Simulation summary

GaAl<sub>2</sub>B<sub>2</sub>P<sub>5</sub> [Cm] (uniaxially strained by +4.5% along [010]) was studied in GGA-PBEsol, where its strain energy per atom equals 16.47 meV per atom and its uniaxial tensile stress (negative in compression) equals 6.903 GPa.
Within mTASK, Fe2CoNiPd4P4 [I-42m] is found to have a DOS near E<sub>F</sub> (about ±0.4 eV) of 0.326 states/eV per atom.
Within HSE06 hybrid DFT, Zn<sub>5</sub>Se<sub>4</sub>Te [I-4m2] (-1% biaxial strain parallel to (100)) is found to have a mean atomic volume of 24.0 Å^3/atom.
Sb<sub>4</sub>O<sub>2</sub>S<sub>2</sub>TeSe [Cm] was studied in r²SCAN+D3(BJ), where its crystal density equals 5.496 g/cc, its ⟨d<sub>NN</sub>⟩ equals 2.328 Å, its a-axis length equals 11.53 Å, its cell length b equals 4.101 Å, its c equals 10.39 Å and its cell angle beta (conventional cell) equals 103.7 °.
Within GGA-PBEsol, Ba<sub>3</sub>SSe<sub>2</sub> [Immm] (lattice parameters set to Sr<sub>3</sub>SSe<sub>2</sub> values) is found to have a ⟨d<sub>NN</sub>⟩ of 3.033 Å and a mean Ba-site bond distance (CN = 6) of 3.059 Å.
MoMnTa<sub>8</sub> [P-1] was studied in GGA-PBEsol, where its mean atomic volume equals 16.7 Å^3/atom.
Within DFT-LDA, YLaRb<sub>2</sub>O<sub>4</sub> [P2/m] is found to have a ΔH<sub>f</sub> of -2.95 eV/atom.
InZnHf<sub>2</sub> [P4/mmm] was studied in GGA-PBEsol, where its mean atomic volume equals 19.0 Å^3/atom.